vdW-DF-cx predicts that HgRaS2 (space group Cmc21) has a calculated direct band gap of 2.27 eV.
DFT-HSE06 predicts that TlGe3TeI5 (space group Pm) has a calculated direct band gap of 2.05 eV.
DFT-HSE06 predicts that HfNa2Se3 (space group C2/m) has a calculated direct band gap of 2.56 eV.
DFT-HSE06 predicts that BiCsF6K2 (space group Cmmm) has a calculated direct band gap of 6.50 eV and a theoretical density of 4.59 g/cm³.